First-principles data

LAK ΔSCF on r2SCAN geometries run on amorphous InGaZnO4 generated with a cooling rate of 3 K/ps, O atom (of a hydroxyl; neighbours Zn at 1.93 Å (which has 4 O), Zn at 2.04 Å (4 O), In at 2.23 Å (6 O); H at 0.999 Å; 1.0 Å from the defect) at interstitial H (charge -1; as a hydroxyl; nearest metals Ga at 2.3 Å, Zn at 2.5 Å, Zn at 2.6 Å, In at 3.0 Å and Zn at 3.1 Å) (remark: a learned potential made the glass; it may ionize in a larger cell; metals trap two of the electrons, and in HSE06 such forms are almost never as stable as charge +1; without the cell's charged background, about 0.2 eV higher per unit of positive charge) finished: O 1s core-level shift (CLS) from the mean O binding energy in the pristine film = 0.83 eV
r2SCAN ΔSCF on r2SCAN+rVV10 geometries run on OH-terminated α-cristobalite SiO2(101) bearing 4.9 single Si–OH groups per square nanometer, O atom (bonded to C and Nb; one of 5 alike) of intact adsorbed Nb(OEt)5, coverage 0.61 per nm² (remark: not checked against measurements) finished: core-level O 1s binding-energy shift (relative to O bonded to C and Nb in gaseous Nb(OEt)5) = -0.33 eV, initial-state part of the O 1s shift (relative to O bonded to C and Nb in gaseous Nb(OEt)5) = 0.21 eV, final-state (screening) part of the O 1s shift (relative to O bonded to C and Nb in gaseous Nb(OEt)5) = -0.54 eV
r2SCAN ΔSCF run on sapphire (alumina), nearest-neighbor O_i–O_i pair, charge 0, atom: O with 1 O at 1.38 Å and 2 Al at 1.75 to 1.80 Å, part of the defect (remark: such values missed their lab check) finished: ΔEB(O 1s) relative to the perfect crystal = 1.59 eV, initial-state term of ΔEB(O 1s) (defective minus perfect crystal) = 1.41 eV, screening contribution to the O 1s binding-energy shift with respect to the pristine crystal = 0.18 eV